* As substituting for Si in atomic layer 2 of the interface between amorphous Ti₀.₅₀Si₀.₅₀ and Si (site 4, coordinated by 3 Ti and 3 Si, sample 17): a tunnelling model on r²SCAN (VASP, relaxed, force limit: 0.01) log10 of the contact resistivity in Ω cm² -9.30
* thallium transfer across the O–Si(IV)–O unit at the Si(001)/SiO₂ boundary (model A, site 20, 144° and 132° Si–O–Si linkages): PET-MAD (a learned potential) energy change in the hop -6.19 eV, migration barrier 2.12 eV
* As for Si in the film (site 7, with 7 Ti, 2 Ge and 1 Si as neighbours) at a contact of amorphous Ti0.50(Si,Ge)0.50 on Si0.5Ge0.5, wide sample 3: r2SCAN volume added by the dopant 5.47 Å³, energy left once the dopant is taken out 0.0010 eV, volume change left once the dopant is taken out, in size 0.063 Å³
* O adsorbed on monolayer Ir on Ru/Os(0001): PET-MAD (a learned potential) O adsorption energy at 1/4 ML -2.73 eV, O adsorption energy from 1/4 to 1/2 ML -2.20 eV, O adsorption energy from 1/2 to 1 ML -0.795 eV, upright O vibration at 1/4 ML 497 cm⁻¹